| Crystal | Method | Remark | Adsorption energy referenced to the isolated gas-phase atom (negative if bound) [eV] |
|---|---|---|---|
| single Na atom adsorbed on Ir(100) | GGA-PBEsol | the same calculation in r2SCAN+rVV10 missed its lab check on metal adatoms | -3.052 |
| single Ga atom adsorbed on Fe(100) | RPBE | the same calculation in r2SCAN+rVV10 missed its lab check on metal adatoms | -2.971 |